Simulation summary

| Formula | Space group | Functional | Result |
|---|---|---|---|
| ZnNiSnF6 | P312 | r²SCAN+U | ΔE to next VB (same spin) 0.10 eV |
| Cr<sub>3</sub>P | Pm-3n | r2SCAN meta-GGA | Cr 3d projected DOS at the Fermi level (states/eV per Cr atom) 0.79; P 3p projected DOS at the Fermi level (states/eV per P atom) 0.083 |
| Ti<sub>8</sub>In | I4/mmm | r2SCAN meta-GGA | Ti 3d projected DOS at the Fermi level (states/eV per Ti atom) 0.88; In 5s projected DOS at the Fermi level (states/eV per In atom) 0.033; In 5p projected DOS at the Fermi level (states/eV per In atom) 0.25 |
| ZrAgIn | P63/mmc | r2SCAN meta-GGA | Im ε<sub>inter</sub> at ħω = 0.5 eV 12; Im ε<sub>inter</sub> at ħω = 0.75 eV 23; Im ε<sub>inter</sub> at ħω = 1 eV 21; Im ε<sub>inter</sub> at ħω = 1.25 eV 21; Im ε<sub>inter</sub> at ħω = 1.5 eV 27; Im ε<sub>inter</sub> at ħω = 2 eV 15 |
| CuC<sub>32</sub>N<sub>8</sub>Cl<sub>16</sub> | C2/m | r²SCAN+rVV10 shifted to the HSE06 gap | RI at 589 nm (28° from the c axis) 1.66; index of refraction at 589 nm along a principal axis tilted 22° from a 1.74; index of refraction for b-polarized light (589 nm) 1.88 |
| PtAl2Br8 | C2/m | r²SCAN+rVV10 | valence-band hole effective mass at an angle of 2° to a 5.2 m_e; m<sub>h</sub>* (∥ b) 15 m_e; hole mass 2° off the ab-plane normal 18 m_e |
| ZnMo2O4 | P1 | HSE06 hybrid DFT | calculated band gap E<sub>g</sub> 2.50 eV |
| CoIr | I4<sub>1</sub>/amd | r2SCAN meta-GGA | average net Bader charge per Co atom 0.41 e; average net Bader charge per Ir atom -0.41 e |